Simulation summary

Within r2SCAN, zinc gold fluoride (ZnAuF3) (Pmmm) is found to have a formation energy from the elements of -1.73 eV/atom.
Within r2SCAN+U, B1 Ga1 Mn1 O5 (P21/c) is found to have a maximum on-site magnetic moment of 2.52 Bohr magnetons, a saturation magnetization of 0.00 T and a FM stabilisation energy against the most favourable competing order of -2.5 meV per magnetic atom.